Simulation summary

isolated system of one neutral nitrogen atom and one neutral lutetium atom, lowest electronic state found, spin-unrestricted by scalar-relativistic ωB97M-V (remark: unlike r2SCAN's) -> N_α − N_β at R = 0.2 Å 2, N_α − N_β at R = 0.25 Å 2, N_α − N_β at R = 0.3 Å 2, N_α − N_β at R = 0.35 Å 2, N_α − N_β at R = 0.4 Å 2, N_α − N_β at R = 0.45 Å 2
amorphous In-Ga oxide (In:Ga = 2:1), O atom (bonded to 3 In and 1 Ga; 3.59 Å from the defect) at interstitial H (charge +1; as a hydroxyl; nearest metals In at 2.6 Å, In at 2.6 Å, In at 2.9 Å, In at 3.2 Å and Ga at 3.4 Å) by HSE06 on r²SCAN geometries (remark: such values missed their lab check; a learned potential made the glass) -> ¹⁷O NMR quadrupolar coupling parameter C_Q -2.03 MHz
alpha-quartz SiO2 (P3221), As_Si-F_i associate, charge -1, spin 1/2, about C1 symmetry, nucleus: O with 1 Si at 1.59 Å and 1 As at 1.85 Å, 1.85 Å from the atom with the most spin by r²SCAN on HSE06 geometries (remark: this charge is never the stable one; in a test radical the isotropic part was over 25% off the all-electron value) -> isotropic hyperfine interaction with the oxygen-17 nucleus -81.9 MHz, anisotropic part b of the ¹⁷O hyperfine interaction (A∥ = a_iso + 2b) -27.5 MHz
clean rutile-TiO2(110) slab, surface Ti atom (bonded to 5 O; 1.4 Å below the surface's top heavy atom; one of 6 alike) by r²SCAN on r²SCAN+rVV10 geometries (remark: less sure, as electrons probably drifted into a level that the hole pulls down) -> final-state partial charge on Ti from Bader analysis, including the charge of the core hole 2.08 e